Computed values

We ran TASK on missing O atom near the interface of an Al2O3 film on Ge(001) (6.0 Å into the amorphous Al2O3 from interface 2, the lower (001) face of Ge against Al2O3, at a site bonded to 3 Al) (remark: one site in one model; one charge is only metastable; not converged with the cell's size; the same calculation in HSE06 missed its lab check) and found that its (+1/0) charge transition level above the Ge VBM is 1.31 eV.
We ran DFT-r2SCAN on an O atom (bonded to 2 In and 1 Ga; 2.74 Å from the defect) at an O vacancy holding two H (charge 0; as two H on metals; the missing O was bonded to 1 In and 2 Ga; nearest metals Ga at 1.6 Å, Ga at 2.1 Å, In at 2.4 Å, Ga at 3.2 Å and Ga at 3.6 Å) in amorphous In-Ga mixed oxide with a molar In-to-Ga ratio of 1:5 (remark: not checked against measurements; a learned potential made the glass; with the core hole its sign may differ) and found that its ΔEB(O 1s, initial state) with respect to the pristine-film O average is -0.38 eV and its O 1s BE shift (initial state only, same atom, defective minus pristine) is -0.08 eV.
When thermal-mode ALD of Mo5Si3, step 1 MoCl5, step 2 SiCl4, step 3 H2, on the Si-terminated Mo5Si3(110) growth surface (doses: 10 Pa for 2 s then 100 Pa for 10 s then 100 Pa for 10 s, with 5 s purges) is calculated with a mean-field microkinetic model on RPBE//rev-vdW-DF2 (worse than guessing on published processes) (remark: this model missed its lab check; saturation is unsure, as dense layers rebuild the surface; no growth of Mo5Si3; that may be false, as this functional puts deposition too far uphill), the net growth per cycle (GPC) of Mo at 200 °C is 0.00 atoms/nm², the net growth per cycle (GPC) of Si at 200 °C is 0.00 atoms/nm², the net growth per cycle (GPC) of Mo at 300 °C is 0.00 atoms/nm² and the net growth per cycle (GPC) of Si at 300 °C is 0.00 atoms/nm².
We ran HSE06 on r2SCAN geometries on an In atom (neighbours O at 2.03, 2.07, 2.20 and 2.21 Å; H at 1.86 Å; nearest metal Ga at 3.10 Å; 1.86 Å from the defect) at interstitial H (charge -1; as H on metal; nearest metals In at 1.9 Å, In at 2.2 Å, In at 2.7 Å, In at 2.8 Å and Ga at 2.9 Å) in amorphous In-Ga-Zn oxide (In:Ga:Zn = 3:2:1) (remark: such values missed their lab check, which had only other elements; a learned potential made the glass; usually not the lowest form at this charge; the sign means little, as η is near 1) and found that its ¹¹⁵In quadrupole coupling C_Q (eQV_zz/h) is 248 MHz and its EFG asymmetry parameter η is 0.99.